Simulation summary

[one-shot HSE06 on r2SCAN+rVV10 orbitals and geometries] freestanding Hf0.5Zr0.5O2 membrane with (100) faces and 6 cation layers, derived from the polar oIII polymorph (Pca2_1), P along c, Hf and Zr in alternate planes, 1×2 periodicity, bare slab, doping 1 Ca_Hf and 1 V_O per 51 Å², dopant sites in the second cation plane from the face with the lower vacuum level before doping (remark: not checked against measurements; includes a move of the O vacancy to the surface): incorporation energy per Ca dopant from rocksalt CaO, with monoclinic HfO2 as by-product = 0.520 eV per Ca